First-principles data

Crystal  Symmetry  Case  Method  G [GPa]  Modulus of elasticity [GPa]
PbLuNa  P6₃/mmc  -  r2SCAN  31  77
Rh₂KTe₂  I4/mmm  -  r2SCAN  16  43
Bi₄Pd₃La₃  I-43d  -  r2SCAN  20  55
Li₂GeWO₆  R3  -  r2SCAN  47  122
Ni₄ZrB  P6/mmm  -  r2SCAN  96  251
Ag₃CsSe₂  C2/m  -  r²SCAN+rVV10  14  38
NiHf₂  Fddd  -  PBE  19.3  55
Tm₂Te₃ (thulium(III) telluride)  R-3m  no spin  r²SCAN+rVV10  17.5  43.5
ZrMgN₂  I4₁/amd  -  PBE  131  317
SrRu2As2  I4/mmm  -  r2SCAN  43  109
CoBO₃  R-3c  -  r2SCAN  162  397
Rh₃LaB₂  P6/mmm  -  r2SCAN  98  254